Calculated properties

PBE0-D3(BJ)/SMD//B3LYP-D4 run on the aqueous cleavage of the Si-O bond of Si(OSi(OH)3)F2-OSi(OH)3 (a cluster model of SiO2) by F⁻, 3 further explicit waters, etchant at 1 mol/L, associative path (remark: this method missed its lab check; in ωB97M-V/SMD it lies below a neighboring minimum, so is no barrier from that side) finished: Gibbs energy of the fourth transition state relative to the separated reactants (H transfer, 25 °C) = 27.7 kJ/mol, Gibbs energy of the fifth transition state relative to the separated reactants (Si-O breaks, 25 °C) = 29.1 kJ/mol
rev-vdW-DF2 run on N2H4* → 2 NH2* on Ru(10-11) (remark: not checked against measurements) finished: reaction energy (each species adsorbed separately) = -2.09 eV
DFT (PBEsol) run on ZrO2:Ce (Pca2₁, Ce on 6.25% of cation sites), (001)-oriented film at +1% epitaxial strain, biaxial, one Zr30Ce2O64 special quasirandom structure, uniform switching through the Pbcm phase, oxygen ions passing through the cation planes (remark: not checked against measurements) finished: switching barrier = 138.9 meV per formula unit, energy of the reversed state relative to the start, with the dopants left in place = -0.1 meV per formula unit, spontaneous polarization (half the charge switched along c) = 69.4 μC/cm²
PBE0-D3(BJ)//ωB97X-D3(BJ) run on the gas-phase ion-pair formation e⁻ + TaF4(SMe) → TaF3(SMe)⁺ + F⁻ + e⁻ (remark: not checked against measurements) finished: thermochemical threshold energy at 0 K = 9.54 eV